- YAG (Y3Al5O12) [Ia-3d], Hf on Y's site, with the pure elements as reservoirs: r2SCAN with HSE06 band edges (remark: not checked against measurements) defect formation energy E^f for a mid-gap Fermi level 0.28 eV, favoured charge state with the Fermi energy at the middle of the band gap 1 e
- HfZrO$_4$ (HZO) [Cmmm, #65], Hf-site Ge, with the pure elements as reservoirs: HSE06 hybrid DFT (remark: a hybrid suits this metal reservoir poorly; not checked against measurements) defect formation energy E^f for a mid-gap Fermi level 6.69 eV, favoured charge state with the Fermi energy at the middle of the band gap 0.00 e, ΔE$_f$(q = +2) with the Fermi energy at the VBM 5.71 eV, ΔE$_f$(q = 0) with the Fermi energy at the VBM 6.69 eV, ΔE$_f$(q = -2) with the Fermi energy at the VBM 14.50 eV
- Si2CN4 [Aea2], H on N's site, on the 8b site with 1 C neighbours at a mean 1.21 Å, with the pure elements as reservoirs: HSE06 hybrid DFT (remark: not checked against measurements) defect formation energy E^f for a mid-gap Fermi level 2.21 eV, favoured charge state with the Fermi energy at the middle of the band gap 0.00 e, ΔE$_f$(q = +2) with the Fermi energy at the VBM -0.11 eV, ΔE$_f$(q = 0) with the Fermi energy at the VBM 2.21 eV, ΔE$_f$(q = -2) with the Fermi energy at the VBM 11.49 eV
- cuprite cuprous oxide, Na at an interstitial site, with the pure elements as reservoirs: HSE06 hybrid DFT (remark: a lower state may be missing; not checked against measurements) defect formation energy E^f for a mid-gap Fermi level 0.95 eV, favoured charge state with the Fermi energy at the middle of the band gap 1 e, ΔE$_f$(q = +1) with the Fermi energy at the VBM -0.07 eV, ΔE$_f$(q = 0) with the Fermi energy at the VBM 1.65 eV
- monoclinic zirconia, Ag at an interstitial site, with the pure elements as reservoirs: r2SCAN with HSE06 band edges (remark: a lower state may be missing; not checked against measurements) defect formation energy E^f for a mid-gap Fermi level 3.88 eV, favoured charge state with the Fermi energy at the middle of the band gap 1 e
- zinc-blende ZnSe [F-43m], In on Zn's site, with the pure elements as reservoirs: HSE06 hybrid DFT (remark: not checked against measurements) defect formation energy E^f for a mid-gap Fermi level 0.57 eV, favoured charge state with the Fermi energy at the middle of the band gap 1 e, ΔE$_f$(q = +1) with the Fermi energy at the VBM -0.64 eV
- AlSb (aluminum antimonide), Sb-site F, with the pure elements as reservoirs: r2SCAN+rVV10 with HSE06 band edges (remark: not checked against measurements) defect formation energy E^f for a mid-gap Fermi level -1.56 eV, favoured charge state with the Fermi energy at the middle of the band gap 0.00 e
- YAl$_3$N$_4$ [Cm, #8], Y-site Ni, an ordered alloy, with the pure elements as reservoirs: HSE06 hybrid DFT (remark: a hybrid suits this metal reservoir poorly; not checked against measurements) defect formation energy E^f for a mid-gap Fermi level 2.94 eV, favoured charge state with the Fermi energy at the middle of the band gap -1 e, ΔE$_f$(q = +4) with the Fermi energy at the VBM 1.83 eV, ΔE$_f$(q = +3) with the Fermi energy at the VBM 1.95 eV, ΔE$_f$(q = +1) with the Fermi energy at the VBM 2.44 eV, ΔE$_f$(q = 0) with the Fermi energy at the VBM 2.98 eV
- B-Nb2O5 [C2/c], interstitial As, with the pure elements as reservoirs: rev-vdW-DF2 with HSE06 band edges (remark: a lower state may be missing; an unsure finite-size correction; not checked against measurements) defect formation energy E^f for a mid-gap Fermi level -1.17 eV, favoured charge state with the Fermi energy at the middle of the band gap 5 e
- β-gallium oxide [C2/m, #12], Mo at an interstitial site, with the pure elements as reservoirs: r2SCAN with HSE06 band edges (remark: a lower state may be missing; an unsure finite-size correction; not checked against measurements) defect formation energy E^f for a mid-gap Fermi level 1.33 eV, favoured charge state with the Fermi energy at the middle of the band gap 4 e
- hexagonal boron nitride, B-site Y, with the pure elements as reservoirs: HSE06 hybrid DFT (remark: a hybrid suits this metal reservoir poorly; not checked against measurements) defect formation energy E^f for a mid-gap Fermi level 3.67 eV, favoured charge state with the Fermi energy at the middle of the band gap 0.00 e, ΔE$_f$(q = +1) with the Fermi energy at the VBM 3.03 eV, ΔE$_f$(q = 0) with the Fermi energy at the VBM 3.67 eV, ΔE$_f$(q = -1) with the Fermi energy at the VBM 8.73 eV
- MgO [Fm-3m], Cr on Mg's site, with the pure elements as reservoirs: HSE06 hybrid DFT (remark: a hybrid suits this metal reservoir poorly; not checked against measurements) defect formation energy E^f for a mid-gap Fermi level 1.17 eV, favoured charge state with the Fermi energy at the middle of the band gap 1 e, ΔE$_f$(q = +2) with the Fermi energy at the VBM -2.65 eV, ΔE$_f$(q = +1) with the Fermi energy at the VBM -2.10 eV, ΔE$_f$(q = 0) with the Fermi energy at the VBM 2.36 eV
- alpha-tin monoxide, F at an interstitial site, with the pure elements as reservoirs: HSE06 hybrid DFT (remark: an unsure finite-size correction; a lower state may be missing; not checked against measurements) defect formation energy E^f for a mid-gap Fermi level -2.21 eV, favoured charge state with the Fermi energy at the middle of the band gap 1 e, ΔE$_f$(q = +1) with the Fermi energy at the VBM -2.38 eV, ΔE$_f$(q = -1) with the Fermi energy at the VBM -1.84 eV
- B$_4$C (boron carbide) [Cm, #8], Mo at an interstitial site, with the pure elements as reservoirs: HSE06 hybrid DFT (remark: a lower state may be missing; a hybrid suits this metal reservoir poorly; not checked against measurements) defect formation energy E^f for a mid-gap Fermi level 6.79 eV, favoured charge state with the Fermi energy at the middle of the band gap 0.00 e, ΔE$_f$(q = +2) with the Fermi energy at the VBM 4.11 eV, ΔE$_f$(q = +1) with the Fermi energy at the VBM 5.35 eV, ΔE$_f$(q = 0) with the Fermi energy at the VBM 6.79 eV, ΔE$_f$(q = -1) with the Fermi energy at the VBM 9.45 eV
- GaAs (gallium arsenide), Ga-site Fe, with the pure elements as reservoirs: rev-vdW-DF2 with HSE06 band edges (remark: not checked against measurements) defect formation energy E^f for a mid-gap Fermi level 1.80 eV, favoured charge state with the Fermi energy at the middle of the band gap -1 e
- InAl$_7$N$_8$ [Cm, #8], Zn at an interstitial site, an ordered alloy, with the pure elements as reservoirs: rev-vdW-DF2 with HSE06 band edges (remark: a lower state may be missing; not checked against measurements) defect formation energy E^f for a mid-gap Fermi level 4.37 eV, favoured charge state with the Fermi energy at the middle of the band gap 2 e
- B-tantalum pentoxide [C2/c, #15], F at an interstitial site, with the pure elements as reservoirs: r2SCAN with HSE06 band edges (remark: a lower state may be missing; not checked against measurements) defect formation energy E^f for a mid-gap Fermi level -0.21 eV, favoured charge state with the Fermi energy at the middle of the band gap -1 e
- anatase TiO2 [I41/amd], interstitial Ar, with the pure elements as reservoirs: rev-vdW-DF2 with HSE06 band edges (remark: a lower state may be missing; the guest may have taken a host atom's site; not checked against measurements) defect formation energy E^f for a mid-gap Fermi level 4.94 eV, favoured charge state with the Fermi energy at the middle of the band gap 2 e
- 4H-silicon carbide, Si-site Li, on the 2a site with 4 C neighbours at a mean 1.88 Å, with the pure elements as reservoirs: HSE06 hybrid DFT (remark: not checked against measurements) defect formation energy E^f for a mid-gap Fermi level 5.52 eV, favoured charge state with the Fermi energy at the middle of the band gap -2 e, ΔE$_f$(q = +1) with the Fermi energy at the VBM 5.80 eV, ΔE$_f$(q = 0) with the Fermi energy at the VBM 6.06 eV, ΔE$_f$(q = -1) with the Fermi energy at the VBM 7.16 eV, ΔE$_f$(q = -2) with the Fermi energy at the VBM 8.66 eV
- cassiterite (tin dioxide), Sn-site Pd, with the pure elements as reservoirs: rev-vdW-DF2 with HSE06 band edges (remark: not checked against measurements) defect formation energy E^f for a mid-gap Fermi level 4.18 eV, favoured charge state with the Fermi energy at the middle of the band gap 0.00 e
- In$_4$AsP$_3$ [P-43m, #215], P-site Cl, an ordered alloy, with the pure elements as reservoirs: rev-vdW-DF2 with HSE06 band edges (remark: not checked against measurements) defect formation energy E^f for a mid-gap Fermi level -0.50 eV, favoured charge state with the Fermi energy at the middle of the band gap 2 e
- orthorhombic perovskite lead zirconate [Pbam, #55], Zr-site Y, with the pure elements as reservoirs: HSE06 hybrid DFT (remark: a hybrid suits this metal reservoir poorly; not checked against measurements) defect formation energy E^f for a mid-gap Fermi level 0.86 eV, favoured charge state with the Fermi energy at the middle of the band gap -1 e, ΔE$_f$(q = -1) with the Fermi energy at the VBM 2.81 eV
- ScAl$_7$N$_8$ [Cm, #8], Cr at an interstitial site, an ordered alloy, with the pure elements as reservoirs: r2SCAN with HSE06 band edges (remark: a lower state may be missing; an unsure finite-size correction; not checked against measurements) defect formation energy E^f for a mid-gap Fermi level 4.82 eV, favoured charge state with the Fermi energy at the middle of the band gap 2 e
- Al$_7$BN$_8$ [Cm, #8], Al-site Mo, an ordered alloy, on the 4b site with 4 N neighbours at a mean 1.90 Å, with the pure elements as reservoirs: rev-vdW-DF2 with HSE06 band edges (remark: not checked against measurements) defect formation energy E^f for a mid-gap Fermi level 4.52 eV, favoured charge state with the Fermi energy at the middle of the band gap 1 e
- In$_3$AlAs$_4$ [P-43m, #215], In-site P, an ordered alloy, with the pure elements as reservoirs: r2SCAN+rVV10 with HSE06 band edges (remark: not checked against measurements) defect formation energy E^f for a mid-gap Fermi level 2.22 eV, favoured charge state with the Fermi energy at the middle of the band gap 2 e
- InP (indium phosphide), In-site Ir, with the pure elements as reservoirs: rev-vdW-DF2 with HSE06 band edges (remark: not checked against measurements) defect formation energy E^f for a mid-gap Fermi level 1.61 eV, favoured charge state with the Fermi energy at the middle of the band gap 0.00 e
- AlN (aluminum nitride), Mo at an interstitial site, with the pure elements as reservoirs: HSE06 hybrid DFT (remark: a lower state may be missing; a hybrid suits this metal reservoir poorly; not checked against measurements) defect formation energy E^f for a mid-gap Fermi level 8.65 eV, favoured charge state with the Fermi energy at the middle of the band gap 1 e, ΔE$_f$(q = +3) with the Fermi energy at the VBM 1.42 eV, ΔE$_f$(q = +2) with the Fermi energy at the VBM 3.15 eV, ΔE$_f$(q = +1) with the Fermi energy at the VBM 5.85 eV, ΔE$_f$(q = 0) with the Fermi energy at the VBM 9.50 eV
- Ge$_4$Se$_3$S [P-1, #2], Ge-site B, an ordered alloy, on the 2i site with 3 Se neighbours at a mean 2.55 Å, with the pure elements as reservoirs: r2SCAN+rVV10 with HSE06 band edges (remark: not checked against measurements) defect formation energy E^f for a mid-gap Fermi level 1.44 eV, favoured charge state with the Fermi energy at the middle of the band gap 1 e
- CuAu-ordered GaAlAs$_2$, N at an interstitial site, an ordered alloy, with the pure elements as reservoirs: rev-vdW-DF2 with HSE06 band edges (remark: a lower state may be missing; not checked against measurements) defect formation energy E^f for a mid-gap Fermi level 1.66 eV, favoured charge state with the Fermi energy at the middle of the band gap -1 e
- cubic strontium titanate [Pm-3m, #221], Sr-site Na, with the pure elements as reservoirs: rev-vdW-DF2 with HSE06 band edges (remark: not checked against measurements) defect formation energy E^f for a mid-gap Fermi level 3.77 eV, favoured charge state with the Fermi energy at the middle of the band gap -1 e
- 2H-tungsten disulfide [P6$_3$/mmc, #194], W-site Nb, with the pure elements as reservoirs: HSE06 hybrid DFT (remark: a hybrid suits this metal reservoir poorly; not checked against measurements) defect formation energy E^f for a mid-gap Fermi level -1.62 eV, favoured charge state with the Fermi energy at the middle of the band gap -1 e, ΔE$_f$(q = 0) with the Fermi energy at the VBM -0.94 eV, ΔE$_f$(q = -1) with the Fermi energy at the VBM -0.82 eV
- HfO$_2$ (hafnium oxide) [P4$_2$/nmc, #137], Ti at an interstitial site, with the pure elements as reservoirs: HSE06 hybrid DFT (remark: a lower state may be missing; a hybrid suits this metal reservoir poorly; not checked against measurements) defect formation energy E^f for a mid-gap Fermi level -0.30 eV, favoured charge state with the Fermi energy at the middle of the band gap 4 e, ΔE$_f$(q = +4) with the Fermi energy at the VBM -12.93 eV, ΔE$_f$(q = +3) with the Fermi energy at the VBM -9.59 eV, ΔE$_f$(q = +2) with the Fermi energy at the VBM -5.87 eV, ΔE$_f$(q = +1) with the Fermi energy at the VBM -1.43 eV